Computed values

formula; symmetry; system; theory; atomic volume [Å³/atom]
rhombohedral Sn2PbSi; No. 160; +1% uniaxial strain along [0001]; MACE-MPA-0 (machine-learned potential); 33